Computed values

the splitting of surface-bound TiCl into titanium and chlorine adatoms on the Si-terminated (021) face of TiSi₂ in the C49 structure (a axis shortest, b axis longest) was studied in RPBE//rev-vdW-DF2 (remark: this method puts whole depositions too far uphill), where its reaction energy relative to isolated adsorbed species, without coadsorbate interactions equals 0.89 eV. The reaction N-H* + HfCp(NMe2)3 → N-Hf(C5H5)(NMe2)2* + HNMe2 (HfCp(NMe2)3 = (cyclopentadienyl)tris(dimethylamido)hafnium) at a full inhibitor layer of 1,2,4-triazole (bound by triazole + NH2* → C2H2N3* + NH3; 3.4 per nm²) on amorphous Si3N4 with 4.3 NH2 and 4.3 NH per nm² (1.16 nm² cell) was studied in rev-vdW-DF2//r²SCAN+rVV10 (remark: not checked against measurements; its edge-sharing tetrahedra may be unusually reactive; one patch of a glass that a learned potential made; the separated products may be too high; the slab has a lower form), where its reaction energy to the fully separated products, referenced to the separated reactants equals 0.02 eV. The etch step *AlBr + *Br → AlBr2(g) (the Al is an adatom, and takes Br from the terrace) on Al(111) with 0.9×10¹⁴ Br/cm² on its terrace (1.10 nm² slab cell) was studied in r²SCAN+rVV10 (remark: not checked against measurements; the open-shell product is less sure), where its ΔE_rxn including desorption of the products equals 1.98 eV and its ΔE_des of the gaseous product equals 2.29 eV. Within rev-vdW-DF2, the reaction chain-C6* → CCCC* + C2* on Al/Sc-terminated Al3Sc(111) (chain-C6: a chain of bare carbon atoms) (remark: not checked against measurements; the surface itself rearranges) is found to have a reaction energy relative to isolated adsorbed species, without coadsorbate interactions of 0.00 eV. the reaction Al(N(CH3)2)(Cp)* → Al(N(CH3)2)* + (Cp)* on Al/Ni-terminated NiAl(110) was studied in optB88-vdW//rev-vdW-DF2 (remark: this method puts whole depositions too far uphill), where its reaction energy relative to isolated adsorbed species, without coadsorbate interactions equals 0.78 eV. Within HSE06-D3(BJ)//r²SCAN+rVV10, the reaction MoF6 → MoF5* + F* on amorphous WO3 with 4.1 OH per nm² (a model of tungsten's native oxide) (1.46 nm² cell) (remark: not checked against measurements; one patch of a glass that a learned potential made) is found to have a reaction energy with the products still adsorbed, referenced to the separated reactants of -0.81 eV. Within HSE06-D3(BJ)//r²SCAN+rVV10 with a CCSD(T) cluster correction, the reaction Cl* + H* → HCl(g) (recombinative desorption) at the two atoms of one dimer (Si-Cl and Si-H) on otherwise Cl-covered Si(001)-2×1 (2.36 nm² cell) (remark: not checked against measurements) is found to have an energy change of reaction, final state = separated products of 2.96 eV, a ΔE_rxn (adsorbed products, before desorption) of 2.47 eV and an energy of desorption of the gaseous product of 0.49 eV. Within rev-vdW-DF2//r²SCAN+rVV10, the reaction O-H* + HfCl4 → O-HfCl3* + HCl at a full inhibitor layer of hexanethiol (bound by HexSH + OH* → C6H13S* + H2O; 4.2 per nm²), less one molecule per cell, on amorphous HfO₂ surface with an OH density of 6.7 nm⁻² (in-plane cell area 1.19 nm²) (remark: not checked against measurements; one patch of a glass that a learned potential made; the separated products may be too high) is found to have a reaction energy to the fully separated products, referenced to the separated reactants of -0.69 eV. CHNC(CH3)NC(ads) → CNC(CH3)NC(ads) + H(ads) on CoSi(100) with mixed Co/Si termination was studied in rev-vdW-DF2 (remark: not checked against measurements), where its reaction energy relative to isolated adsorbed species, without coadsorbate interactions equals 0.40 eV. the reaction Ni(CH3N(CH3)CH2CHN(CH3)CH3)Cl2* → NiCl2* + CH3N(CH3)CH2CHN(CH3)CH3* on Ni-terminated δ-Ni2Si(100) (axes b < a < c) was studied in RPBE//rev-vdW-DF2 (remark: this method puts whole depositions too far uphill), where its reaction energy relative to isolated adsorbed species, without coadsorbate interactions equals -0.65 eV. The reaction Si-N + HBr → Si-Br + H-N of one molecule with one Si-N bond in amorphous hydrogenated silicon nitride (SiN:H) with 20 atomic percent hydrogen (simulation cell Si₄₄N₆₂H₂₆) (at one 1.79 Å bond picked for a low product and as typical, with the attacked Si bonded to 1 H and 3 N, and the leaving N to 1 H and 2 Si at angles of 109° and 136° to the bond) was studied in rev-vdW-DF2 on r²SCAN+rVV10 geometries (remark: the same calculation in r2SCAN+rVV10 missed its lab check on reaction energies; the glass is a bond-switching model; the molecule falls apart with no barrier; includes a lasting rearrangement of the glass), where its overall reaction energy from the free gas molecule and guest-free glass to the product (negative if downhill) equals -1.03 eV. Within rev-vdW-DF2//r²SCAN+rVV10, the reaction [O]* + Mo(CO)6 → [O]Mo(CO)5* + CO at a full inhibitor layer of CF3COOH (bound by CF3COOH → C2OF3* + O* + ½ H2; 3.4 per nm²), less one molecule per cell, on clean W(110) surface (in-plane cell area 1.48 nm²) (remark: not checked against measurements) is found to have a reaction energy to the fully separated products, referenced to the separated reactants of 0.02 eV. The reaction [C4H10O3P]H* + HfCl4 → [C4H10O3P]HfCl3* + HCl at a full inhibitor layer of butylphosphonic acid (bound by BuPO3H2 + OH* → PC4H10O3* + H2O; 4.5 per nm²) on hydroxylated m-ZrO₂(-111) with 4.5 bridging OH/nm² (in-plane cell area 1.33 nm²) was studied in HSE06-D3(BJ)//r²SCAN+rVV10 (remark: not checked against measurements; a chelated product may be lower; the reference layer relaxed to a lower form), where its reaction energy to the fully separated products, referenced to the separated reactants equals 0.30 eV. the reaction Ir(CH3C(O)CC(CH3)O)(acac)2* → Ir(acac)2* + CH3C(O)CC(CH3)O* on Ir(211) (acac: acetylacetonate) was studied in rev-vdW-DF2 (remark: this method puts whole depositions too far uphill), where its reaction energy relative to isolated adsorbed species, without coadsorbate interactions equals -2.15 eV. Within HSE06-D3(BJ)//r²SCAN+rVV10 with a ωB97M-V cluster correction, the reaction Cl* + H* → HCl(g) (recombinative desorption) at neighbouring atoms of two dimers in one row (Ge-Cl and Ge-H) on otherwise H-covered Ge(001)-2×1, strained by −3.0% in its plane (2.41 nm² cell) (remark: not checked against measurements) is found to have an energy change of reaction, final state = separated products of 2.44 eV, a ΔE_rxn (adsorbed products, before desorption) of 2.05 eV and an energy of desorption of the gaseous product of 0.39 eV. PF₃* → PF₂* + F* on the Al-terminated RuAl(100) surface was studied in rev-vdW-DF2 (remark: not checked against measurements; an adsorbate has partly split), where its reaction energy relative to isolated adsorbed species, without coadsorbate interactions equals -0.43 eV. Within rev-vdW-DF2, the surface reaction cyclo[CH(O)CHCHCHCH](ads) → cyclo[CCH(O)CHCHCH](ads) + H(ads) on Rh(211) (remark: not checked against measurements) is found to have a reaction energy relative to isolated adsorbed species, without coadsorbate interactions of 0.01 eV. the reaction Cu(dmap)2* + H* → Cu(dmap)* + Hdmap* on Al-terminated θ-CuAl2(001) (Hdmap: 1-dimethylamino-2-propanol, dmap: 1-dimethylamino-2-propoxide) was studied in r²SCAN+rVV10//rev-vdW-DF2 (remark: this method puts whole depositions too far uphill), where its reaction energy relative to isolated adsorbed species, without coadsorbate interactions equals -0.20 eV. *CH₃OH → *CH₃O + *H over Ni(111) was studied in RPBE//rev-vdW-DF2 (remark: not checked against measurements), where its reaction energy relative to isolated adsorbed species, without coadsorbate interactions equals -0.31 eV. the reaction CoCl2* + H* → CoCl* + HCl* on Co/Si-terminated CoSi2(110) was studied in optB88-vdW//rev-vdW-DF2 (remark: this method puts whole depositions too far uphill), where its reaction energy relative to isolated adsorbed species, without coadsorbate interactions equals 0.37 eV. Within RPBE//rev-vdW-DF2, the reaction H2* + Br* → HBr* + H* on Si-terminated TiSi(210) (axes b < c < a) (remark: not checked against measurements) is found to have a reaction energy relative to isolated adsorbed species, without coadsorbate interactions of 1.17 eV. Within RPBE//rev-vdW-DF2, the reaction SiH4* → SiH3* + H* on Ni/Si-terminated NiSi(111) precovered with 1.9 (Cp) per nm² (1.54 nm² cell) (remark: not checked against measurements) is found to have a reaction energy relative to isolated adsorbed species, without coadsorbate interactions of -1.19 eV. The reaction C2H5S* → C2H5* + S* at a full inhibitor layer of ethanethiol (bound by EtSH → C2H5S* + ½ H2; 6.1 per nm²) on clean Cu(111) surface (in-plane cell area 1.48 nm²) was studied in rev-vdW-DF2//r²SCAN+rVV10 (remark: r2SCAN+rVV10 missed its lab check on layers' densities and losses; the products may lie far above their lowest places), where its energy change of reaction, with the products still adsorbed equals 0.58 eV. Within rev-vdW-DF2//r²SCAN+rVV10, the reaction O-H* + Mo(PhEt)2 → O-Mo(PhEt)(PhEt·H)* (Mo(PhEt)2 = bis(ethylbenzene)molybdenum) at a full inhibitor layer of bis(dimethylamino)dimethylsilane (bound by SiMe2(NMe2)2 + H* → SiC4H12N* + C2H7N; 2.1 per nm²), less one molecule per cell, on amorphous SiO₂ surface with an OH density of 4.1 nm⁻² (in-plane cell area 1.45 nm²) (remark: not checked against measurements; one patch of a glass that a learned potential made; the reference layer relaxed to a lower form; the slab has a lower form) is found to have a reaction energy with the products still adsorbed, referenced to the separated reactants of 0.05 eV. Within rev-vdW-DF2, the reaction Ta(N(CH3)2)4(NH)* → Ta(N(CH3)2)4* + NH* on N-terminated ε-TaN(10-11) (remark: this method puts whole depositions too far uphill) is found to have a reaction energy relative to isolated adsorbed species, without coadsorbate interactions of -0.43 eV. the CH₂C(CH₂)C(CH₂)CH₂* → CH₂C(CH)C(CH₂)CH₂* + H* step on ruthenium/silicon-terminated CsCl-type RuSi(110) was studied in r²SCAN+rVV10//rev-vdW-DF2 (remark: not checked against measurements), where its reaction energy relative to isolated adsorbed species, without coadsorbate interactions equals 0.32 eV. Within r²SCAN+rVV10//rev-vdW-DF2, the reaction MoH2Cp2* → MoH2(cyclo[CCHCHCHCH])(Cp)* + H* on Mo(321) (remark: this method puts whole depositions too far uphill) is found to have a reaction energy relative to isolated adsorbed species, without coadsorbate interactions of -1.65 eV. CH₂NH₂(ads) → CH₂(ads) + NH₂(ads) on ZrSi₂(021) (Si termination, axis order c < a < b) was studied in r²SCAN+rVV10//rev-vdW-DF2 (remark: not checked against measurements), where its reaction energy relative to isolated adsorbed species, without coadsorbate interactions equals -0.95 eV. Within HSE06-D3(BJ)//r²SCAN+rVV10, the reaction HfCl4 → HfCl3* + Cl* at a full inhibitor layer of aniline (bound by aniline + OH* → C6H6N* + H2O; 4.3 per nm²) on amorphous InGaZnO4 with 6.9 OH per nm² (1.16 nm² cell) (remark: not checked against measurements; one patch of a glass that a learned potential made; the slab has a lower form) is found to have a reaction energy with the products still adsorbed, referenced to the separated reactants of 0.17 eV. Within rev-vdW-DF2, the transfer of one H atom from adsorbed cyclo[CH₂CH₂CHCHCH] to the Si-terminated (10-12) face of NbSi₂ to leave adsorbed CpH (remark: not checked against measurements) is found to have a reaction energy relative to isolated adsorbed species, without coadsorbate interactions of 0.09 eV. Within rev-vdW-DF2//r²SCAN+rVV10, the reaction Ru(tmm)(CO)3 → Ru(tmm)(CO)2* + CO (Ru(tmm)(CO)3 = tricarbonyl(trimethylenemethane)ruthenium) at a full inhibitor layer of aniline (bound by aniline + OH* → C6H6N* + H2O; 3.8 per nm²), less one molecule per cell, on native-oxide model for ruthenium consisting of a disordered RuO₂ layer on Ru(0001) with 3.8 OH per square nanometre (in-plane cell area 1.57 nm²) (remark: not checked against measurements; its electronic state is in doubt; one patch of a glass that a learned potential made) is found to have a reaction energy to the fully separated products, referenced to the separated reactants of 0.83 eV. the reaction CH3CH(CH3)NC(CH3)(O)NCH(CH3)CH3* → iPr-amd* + O* on Co(0001) (iPr-amd: N,N'-diisopropylacetamidinate) was studied in RPBE//rev-vdW-DF2 (remark: not checked against measurements), where its reaction energy relative to isolated adsorbed species, without coadsorbate interactions equals -1.70 eV.